Simulation summary

wurtzite ZnO (P63mc), Se on O's site, net spin 1 μB at charge +1 and 0 μB at charge 0
functional: HISS
mass-weighted displacement ΔQ between the charge states (+1/0): 2.51 amu^½ Å
largest displacement of an atom between the charge states (+1/0): 0.21 Å

hexagonal La2O3 (P-3m1), N on O's site next to Y on La's site, charge 0, spin 1/2, on the O site with 6 La at a mean 2.73 Å, about Cs symmetry, nucleus: O with 4 La at 2.37 to 2.45 Å, 3.16 Å from the atom with the most spin
functional: r²SCAN on HSE06 geometries
quadrupole coupling eQVzz/h of ¹⁷O: -0.50 MHz
net spin on the atom (in its Voronoi cell): 0.011 electrons